formula; space group; functional; result; measured
Li2TaSbO6; #148; SevenNet-0 (machine-learned potential); "elastic constant C44 105.9 GPa; Poisson's ratio (Hill average) 0.232; longitudinal speed of sound in a polycrystal 6.361 km/s; transverse speed of sound in a polycrystal 3.757 km/s; elastic Debye temperature 560.0 K"; -
ScYAl2O6; #146; SevenNet-0 (machine-learned potential); elastic constant C44 90.50 GPa; -
Hg5S2Se3; I-4m2; Stillinger-Weber (force field); "elastic constant C44 25.10 GPa; Poisson's ratio (Hill average) 0.340; longitudinal speed of sound in a polycrystal 3.255 km/s; transverse speed of sound in a polycrystal 1.604 km/s; elastic Debye temperature 179.0 K"; -
LaCo2GeSi; I4mm; MACE-MPA-0 (machine-learned potential); elastic constant C44 78.37 GPa; -
wurtzite MgO; P63mc; PET-MAD-S 1.6 (machine-learned potential); "elastic constant C44 63.28 GPa; Poisson's ratio (Hill average) 0.330; longitudinal speed of sound in a polycrystal 7.812 km/s; transverse speed of sound in a polycrystal 3.938 km/s; elastic Debye temperature 577.5 K"; "MgO (Fm-3m): longitudinal speed of sound 9.32 km/s (293 K), Debye temperature 945 K (300 K, from elastic constants); MgO (cubic, Fm-3m): Poisson's ratio 0.175 (polycrystal, 293 K); MgO (rock salt, Fm-3m): transverse speed of sound 6.05 km/s (polycrystal)"
InP; R-3m; GFN1-xTB (tight binding); "elastic constant C44 19.78 GPa; Poisson's ratio (Hill average) 0.322; Vickers hardness (empirical estimate) 3.061 GPa; longitudinal speed of sound in a polycrystal 4.200 km/s; transverse speed of sound in a polycrystal 2.153 km/s; elastic Debye temperature 237.3 K"; "InP (F-43m): Poisson's ratio 0.36, longitudinal speed of sound 5.13 km/s, Debye temperature 425 K (quoted as acoustic-phonon Debye temperature, approximate); InP (zinc blende, F-43m): microindentation hardness 430 kgf/mm² (20 g load, PMT-3 microhardness tester); InP (zincblende, F-43m): transverse speed of sound 3.1 km/s (300 K)"
CSi2; #164; PET-MAD-S 1.6 (machine-learned potential); elastic constant C44 59.91 GPa; -
GaAlP2; P-4m2; PET-OMAD-S (machine-learned potential); "elastic constant C44 56.87 GPa; Poisson's ratio (Hill average) 0.270; Vickers hardness (empirical estimate) 6.604 GPa; longitudinal speed of sound in a polycrystal 6.541 km/s; transverse speed of sound in a polycrystal 3.671 km/s; elastic Debye temperature 445.9 K"; -